Task: estimate the r²SCAN result for an O atom (bonded to 2 In and 1 Ga; 2.79 Å from the defect) at interstitial H (charge +1; as a hydroxyl; nearest metals Zn at 2.4 Å, Ga at 2.4 Å, In at 2.4 Å, Zn at 2.6 Å and In at 2.7 Å) in amorphous indium gallium zinc oxide with an atomic ratio of In:Ga:Zn = 2:1:3 (remark: not checked against measurements; a learned potential made the glass; includes a lasting rearrangement of the glass; without the cell's charged background, about 0.2 eV higher per unit of positive charge; with the core hole its sign may differ).
Answer: initial-state chemical shift of the O 1s binding energy from its mean in the defect-free film -0.26 eV and initial-state oxygen 1s core-electron binding energy minus that of the same atom without the defect 0.12 eV

Q: What does r²SCAN give for an O atom (bonded to 2 In and 2 Zn; 3.00 Å from the defect) at interstitial H (charge -1; as H on metal; nearest metals Zn at 1.7 Å, Zn at 1.8 Å, Zn at 2.9 Å, Zn at 2.9 Å and In at 3.1 Å) in amorphous indium gallium zinc oxide with an atomic ratio of In:Ga:Zn = 5:1:6 (remark: not checked against measurements; a learned potential made the glass; usually not the lowest form at this charge; without the cell's charged background, about 0.2 eV higher per unit of positive charge; with the core hole its sign may differ)?
A: The initial-state chemical shift of the O 1s binding energy from its mean in the defect-free film is -0.07 eV and the initial-state oxygen 1s core-electron binding energy minus that of the same atom without the defect is -0.12 eV.

Q: What does r²SCAN give for an O atom (bonded to 4 Zn; 3.43 Å from the defect) at an O vacancy (charge +2; the missing O was bonded to 4 Zn; nearest metals Zn at 1.9 Å, Zn at 2.0 Å, Zn at 2.2 Å, Zn at 2.5 Å and Zn at 3.4 Å) in amorphous indium gallium zinc oxide with an atomic ratio of In:Ga:Zn = 1:1:4 (remark: not checked against measurements; a learned potential made the glass; includes a lasting rearrangement of the glass; without the cell's charged background, about 0.2 eV higher per unit of positive charge; with the core hole its sign may differ)?
A: The initial-state chemical shift of the O 1s binding energy from its mean in the defect-free film is 0.43 eV and the initial-state oxygen 1s core-electron binding energy minus that of the same atom without the defect is 0.37 eV.

Q: What does r²SCAN give for an O atom (bonded to 3 In and 1 Zn; 2.65 Å from the defect) at an O vacancy with one H 2.9 Å away (charge -1; as H on metal; the missing O was bonded to 2 In, 1 Ga and 1 Zn; the metals nearest to the vacant site are Ga at 1.4 Å, In at 2.0 Å, In at 2.2 Å, Zn at 2.4 Å and Ga at 3.2 Å) in amorphous indium gallium zinc oxide with an atomic ratio of In:Ga:Zn = 3:1:1 (remark: not checked against measurements; a learned potential made the glass; the structure isn't a minimum in HSE06; it may ionize in a larger cell; metals trap two of the electrons, and in HSE06 such forms are almost never as stable as charge +1; without the cell's charged background, about 0.2 eV higher per unit of positive charge; with the core hole its sign may differ)?
A: The initial-state chemical shift of the O 1s binding energy from its mean in the defect-free film is 0.58 eV and the initial-state oxygen 1s core-electron binding energy minus that of the same atom without the defect is 0.05 eV.

Q: What does r²SCAN give for an O atom (bonded to 1 In, 1 Ga and 1 Zn; 1.62 Å from the defect) at interstitial H (charge -1; as a hydroxyl; nearest metals In at 2.4 Å, In at 2.6 Å, Zn at 2.6 Å, Zn at 2.8 Å and Ga at 2.9 Å) in amorphous InGaZnO4 (cooled at 270 K/ps) (remark: not checked against measurements; a learned potential made the glass; it may ionize in a larger cell; metals trap two of the electrons, and in HSE06 such forms are almost never as stable as charge +1; includes a lasting rearrangement of the glass; without the cell's charged background, about 0.2 eV higher per unit of positive charge; with the core hole its sign may differ)?
A: The initial-state chemical shift of the O 1s binding energy from its mean in the defect-free film is -0.23 eV and the initial-state oxygen 1s core-electron binding energy minus that of the same atom without the defect is 0.28 eV.

Q: What does r²SCAN give for an O atom (bonded to 2 In and 2 Ga; 2.60 Å from the defect) at an O vacancy holding one H (charge -1; as H on metal; the missing O was bonded to 3 In and 1 Ga; nearest metals In at 1.9 Å, Ga at 2.1 Å, In at 2.1 Å, In at 2.6 Å and In at 3.3 Å) in amorphous In-Ga oxide (In:Ga = 2:1) (remark: not checked against measurements; a learned potential made the glass; the structure isn't a minimum in HSE06; it may ionize in a larger cell; metals trap two of the electrons, and in HSE06 such forms are almost never as stable as charge +1; without the cell's charged background, about 0.2 eV higher per unit of positive charge; with the core hole its sign may differ)?
A: The initial-state chemical shift of the O 1s binding energy from its mean in the defect-free film is 0.58 eV and the initial-state oxygen 1s core-electron binding energy minus that of the same atom without the defect is 0.52 eV.

Q: What does r²SCAN give for an O atom (bonded to 4 In; 2.98 Å from the defect) at interstitial H (charge +1; as a hydroxyl; nearest metals Ga at 2.4 Å, In at 2.6 Å, In at 2.7 Å, In at 2.8 Å and In at 3.1 Å) in amorphous indium gallium oxide with an atomic In:Ga ratio of 3:1 (remark: not checked against measurements; a learned potential made the glass; without the cell's charged background, about 0.2 eV higher per unit of positive charge; with the core hole its sign may differ)?
A: The initial-state chemical shift of the O 1s binding energy from its mean in the defect-free film is 0.34 eV and the initial-state oxygen 1s core-electron binding energy minus that of the same atom without the defect is -0.02 eV.

Task: estimate the r²SCAN result for an O atom (bonded to 3 Ga; 3.34 Å from the defect) at an O vacancy with one H 4.1 Å away (charge -1; as H on metal; the missing O was bonded to 2 Ga and 1 Zn; the metals nearest to the vacant site are Zn at 1.3 Å, Ga at 1.4 Å, Ga at 2.5 Å, Ga at 3.3 Å and Ga at 3.7 Å) in amorphous gallium zinc oxide with an atomic Ga:Zn ratio of 2:1 (remark: not checked against measurements; a learned potential made the glass; metals trap two of the electrons; includes a lasting rearrangement of the glass; without the cell's charged background, about 0.2 eV higher per unit of positive charge; with the core hole its sign may differ).
Answer: initial-state chemical shift of the O 1s binding energy from its mean in the defect-free film -0.09 eV and initial-state oxygen 1s core-electron binding energy minus that of the same atom without the defect 0.01 eV

Q: What does r²SCAN give for an O atom (bonded to 2 In and 2 Ga; 2.72 Å from the defect) at an O vacancy holding one H (charge -1; as H on metal; the missing O was bonded to 2 In and 2 Ga; nearest metals Ga at 1.6 Å, Ga at 1.7 Å, In at 2.5 Å, In at 2.9 Å and In at 3.5 Å) in amorphous indium gallium zinc oxide with an atomic ratio of In:Ga:Zn = 3:2:1 (remark: not checked against measurements; a learned potential made the glass; metals trap two of the electrons, and in HSE06 such forms are almost never as stable as charge +1; includes a lasting rearrangement of the glass; without the cell's charged background, about 0.2 eV higher per unit of positive charge; with the core hole its sign may differ)?
A: The initial-state chemical shift of the O 1s binding energy from its mean in the defect-free film is 0.18 eV and the initial-state oxygen 1s core-electron binding energy minus that of the same atom without the defect is -0.17 eV.

Task: estimate the r²SCAN result for an O atom (bonded to 3 Ga; 2.66 Å from the defect) at interstitial H (charge -1; as H on metal; nearest metals Ga at 1.5 Å, Ga at 2.6 Å, Ga at 2.6 Å, Ga at 2.7 Å and Ga at 3.4 Å) in amorphous Ga2O3 (remark: not checked against measurements; a learned potential made the glass; usually not the lowest form at this charge; without the cell's charged background, about 0.2 eV higher per unit of positive charge; with the core hole its sign may differ).
Answer: initial-state chemical shift of the O 1s binding energy from its mean in the defect-free film -0.28 eV and initial-state oxygen 1s core-electron binding energy minus that of the same atom without the defect -0.35 eV

Task: estimate the r²SCAN result for an O atom (bonded to 1 In, 2 Ga and 1 Zn; 2.89 Å from the defect) at interstitial H (charge -1; as a hydroxyl; nearest metals Ga at 2.5 Å, In at 2.7 Å, Ga at 2.9 Å, In at 2.9 Å and Ga at 3.1 Å) in amorphous In-Ga-Zn oxide (In:Ga:Zn = 2:3:1) (remark: not checked against measurements; a learned potential made the glass; metals trap two of the electrons, and in HSE06 such forms are almost never as stable as charge +1; without the cell's charged background, about 0.2 eV higher per unit of positive charge; with the core hole its sign may differ).
Answer: initial-state chemical shift of the O 1s binding energy from its mean in the defect-free film -0.01 eV and initial-state oxygen 1s core-electron binding energy minus that of the same atom without the defect 0.03 eV

Task: estimate the r²SCAN result for an O atom (neighbours Ga at 1.88 Å (which has 4 O), Zn at 1.98 Å (4 O), Zn at 2.00 Å (4 O), Zn at 2.04 Å (4 O)) in amorphous gallium zinc oxide with an atomic Ga:Zn ratio of 1:2 (defect-free, quenched sample 6) (remark: not checked against measurements; a learned potential made the glass).
Answer: initial-state chemical shift of the O 1s binding energy from its mean in the defect-free film 0.89 eV

Task: estimate the r²SCAN result for an O atom (bonded to 3 Ga; 2.80 Å from the defect) at an O vacancy holding one H (charge +1; as H on metal; the missing O was bonded to 3 Ga; nearest metals Ga at 1.8 Å, Ga at 2.0 Å, Ga at 2.5 Å, Ga at 3.4 Å and In at 3.6 Å) in amorphous indium gallium zinc oxide with an atomic ratio of In:Ga:Zn = 1:4:1 (remark: not checked against measurements; a learned potential made the glass; without the cell's charged background, about 0.2 eV higher per unit of positive charge; with the core hole its sign may differ).
Answer: initial-state chemical shift of the O 1s binding energy from its mean in the defect-free film 0.38 eV and initial-state oxygen 1s core-electron binding energy minus that of the same atom without the defect 0.20 eV

Q: What does r²SCAN give for an O atom (bonded to 2 In and 1 Ga; 3.26 Å from the defect) at interstitial H (charge +1; as a hydroxyl; nearest metals Ga at 2.4 Å, Ga at 2.6 Å, Ga at 2.7 Å, In at 2.8 Å and In at 2.9 Å) in amorphous indium gallium oxide with an atomic In:Ga ratio of 1:5 (remark: not checked against measurements; a learned potential made the glass; without the cell's charged background, about 0.2 eV higher per unit of positive charge; with the core hole its sign may differ)?
A: The initial-state chemical shift of the O 1s binding energy from its mean in the defect-free film is -1.14 eV and the initial-state oxygen 1s core-electron binding energy minus that of the same atom without the defect is 0.15 eV.

Task: estimate the r²SCAN result for an O atom (bonded to 2 In, 1 Ga and 1 Zn; 2.89 Å from the defect) at an O vacancy holding one H (charge -1; as H on metal; the missing O was bonded to 3 In and 1 Zn; nearest metals In at 1.8 Å, In at 2.1 Å, Zn at 2.2 Å, In at 2.3 Å and Ga at 3.2 Å) in amorphous indium gallium zinc oxide with an atomic ratio of In:Ga:Zn = 2:1:1 (remark: not checked against measurements; a learned potential made the glass; it may ionize in a larger cell; metals trap two of the electrons, and in HSE06 such forms are almost never as stable as charge +1; without the cell's charged background, about 0.2 eV higher per unit of positive charge; with the core hole its sign may differ).
Answer: initial-state chemical shift of the O 1s binding energy from its mean in the defect-free film -0.20 eV and initial-state oxygen 1s core-electron binding energy minus that of the same atom without the defect -0.03 eV

Q: What does r²SCAN give for an O atom (neighbours Ga at 1.95 Å (which has 4 O), In at 2.15 Å (5 O), In at 2.17 Å (6 O), Zn at 2.28 Å (4 O); 2.02 Å from the defect) at an O vacancy holding one H (charge -1; as H on metal; the missing O was bonded to 1 In and 2 Zn; nearest metals Zn at 1.8 Å, Zn at 2.0 Å, In at 2.1 Å, In at 3.3 Å and Ga at 3.4 Å) in amorphous indium gallium zinc oxide with an atomic ratio of In:Ga:Zn = 3:1:2 (remark: not checked against measurements; a learned potential made the glass; it may ionize in a larger cell; metals trap two of the electrons, and in HSE06 such forms are almost never as stable as charge +1; without the cell's charged background, about 0.2 eV higher per unit of positive charge; with the core hole its sign may differ)?
A: The initial-state chemical shift of the O 1s binding energy from its mean in the defect-free film is -0.01 eV and the initial-state oxygen 1s core-electron binding energy minus that of the same atom without the defect is -0.81 eV.

Q: What does r²SCAN give for an O atom (bonded to 1 Ga and 2 Zn; 3.90 Å from the defect) at an O vacancy (charge +2; the missing O was bonded to 2 Ga and 1 Zn; nearest metals Ga at 1.9 Å, Zn at 2.6 Å, Ga at 2.6 Å, Ga at 3.3 Å and Zn at 3.4 Å) in amorphous In-Ga-Zn oxide (In:Ga:Zn = 1:3:2) (remark: not checked against measurements; a learned potential made the glass; without the cell's charged background, about 0.2 eV higher per unit of positive charge; with the core hole its sign may differ)?
A: The initial-state chemical shift of the O 1s binding energy from its mean in the defect-free film is 0.28 eV and the initial-state oxygen 1s core-electron binding energy minus that of the same atom without the defect is -0.01 eV.

Q: What does r²SCAN give for an O atom (bonded to 3 Ga; 3.65 Å from the defect) at interstitial H (charge -1; as a hydroxyl; nearest metals Ga at 2.2 Å, Zn at 2.5 Å, Ga at 2.5 Å, Ga at 2.7 Å and Ga at 3.1 Å) in amorphous gallium zinc oxide with an atomic Ga:Zn ratio of 5:1 (remark: not checked against measurements; a learned potential made the glass; metals trap two of the electrons; includes a lasting rearrangement of the glass; without the cell's charged background, about 0.2 eV higher per unit of positive charge; with the core hole its sign may differ)?
A: The initial-state chemical shift of the O 1s binding energy from its mean in the defect-free film is -0.56 eV and the initial-state oxygen 1s core-electron binding energy minus that of the same atom without the defect is -0.30 eV.

Q: What does r²SCAN give for an O atom (bonded to 1 In, 1 Ga and 1 Zn; to 1 In, 1 Ga and 2 Zn without the defect; 2.84 Å from the defect) at an O vacancy (charge +2; the missing O was bonded to 1 In, 1 Ga and 1 Zn; nearest metals Zn at 2.7 Å, Zn at 2.7 Å, Ga at 2.8 Å, In at 3.1 Å and Ga at 3.6 Å) in amorphous indium gallium zinc oxide with an atomic ratio of In:Ga:Zn = 2:1:2 (remark: not checked against measurements; a learned potential made the glass; includes a lasting rearrangement of the glass; without the cell's charged background, about 0.2 eV higher per unit of positive charge; with the core hole its sign may differ)?
A: The initial-state chemical shift of the O 1s binding energy from its mean in the defect-free film is -0.07 eV and the initial-state oxygen 1s core-electron binding energy minus that of the same atom without the defect is 0.14 eV.

Task: estimate the r²SCAN result for an O atom (bonded to 2 In and 1 Ga; 3.51 Å from the defect) at an O vacancy (charge +2; the missing O was bonded to 1 In and 2 Ga; nearest metals Ga at 2.1 Å, In at 2.3 Å, Ga at 2.4 Å, Ga at 3.0 Å and In at 3.5 Å) in amorphous indium gallium oxide with an atomic In:Ga ratio of 1:1 (remark: not checked against measurements; a learned potential made the glass; without the cell's charged background, about 0.2 eV higher per unit of positive charge; with the core hole its sign may differ).
Answer: initial-state chemical shift of the O 1s binding energy from its mean in the defect-free film 0.04 eV and initial-state oxygen 1s core-electron binding energy minus that of the same atom without the defect 0.09 eV

Q: What does r²SCAN give for an O atom (bonded to 3 In and 1 Zn; 3.59 Å from the defect) at an O vacancy holding one H (charge +1; as H on metal; the missing O was bonded to 3 In and 1 Zn; nearest metals Zn at 2.0 Å, In at 2.1 Å, In at 2.2 Å, In at 2.8 Å and In at 3.5 Å) in amorphous In-Zn oxide (In:Zn = 2:1) (remark: not checked against measurements; a learned potential made the glass; without the cell's charged background, about 0.2 eV higher per unit of positive charge; with the core hole its sign may differ)?
A: The initial-state chemical shift of the O 1s binding energy from its mean in the defect-free film is 0.20 eV and the initial-state oxygen 1s core-electron binding energy minus that of the same atom without the defect is 0.07 eV.

Task: estimate the r²SCAN result for an O atom (bonded to 4 In; 3.24 Å from the defect) at an O vacancy (charge +2; the missing O was bonded to 2 In and 2 Zn; nearest metals Zn at 2.4 Å, In at 2.5 Å, Zn at 2.7 Å, In at 2.8 Å and Zn at 2.9 Å) in amorphous indium zinc oxide with an atomic In:Zn ratio of 1:1 (remark: not checked against measurements; a learned potential made the glass; without the cell's charged background, about 0.2 eV higher per unit of positive charge; with the core hole its sign may differ).
Answer: initial-state chemical shift of the O 1s binding energy from its mean in the defect-free film 0.00 eV and initial-state oxygen 1s core-electron binding energy minus that of the same atom without the defect 0.12 eV

Q: What does r²SCAN give for an O atom (bonded to 1 In and 3 Zn; 3.16 Å from the defect) at an O vacancy (charge +2; the missing O was bonded to 5 Zn; nearest metals Zn at 2.0 Å, Zn at 2.1 Å, Zn at 2.1 Å, Zn at 2.5 Å and Zn at 2.5 Å) in amorphous indium zinc oxide with an atomic In:Zn ratio of 1:2 (remark: not checked against measurements; a learned potential made the glass; includes a lasting rearrangement of the glass; without the cell's charged background, about 0.2 eV higher per unit of positive charge; with the core hole its sign may differ)?
A: The initial-state chemical shift of the O 1s binding energy from its mean in the defect-free film is 0.00 eV and the initial-state oxygen 1s core-electron binding energy minus that of the same atom without the defect is -0.29 eV.

Q: What does r²SCAN give for an O atom (of a hydroxyl; neighbours Ga at 1.98 Å (which has 5 O), Zn at 2.08 Å (5 O), Zn at 2.25 Å (5 O); H at 0.983 Å; 0.98 Å from the defect) at interstitial H (charge +1; as a hydroxyl; nearest metals Zn at 2.5 Å, Ga at 2.5 Å, Zn at 2.5 Å, Zn at 2.6 Å and Ga at 2.8 Å) in amorphous Ga-Zn oxide (Ga:Zn = 1:1) (remark: not checked against measurements; a learned potential made the glass; includes a lasting rearrangement of the glass; without the cell's charged background, about 0.2 eV higher per unit of positive charge; with the core hole its sign may differ)?
A: The initial-state chemical shift of the O 1s binding energy from its mean in the defect-free film is 0.97 eV and the initial-state oxygen 1s core-electron binding energy minus that of the same atom without the defect is 1.16 eV.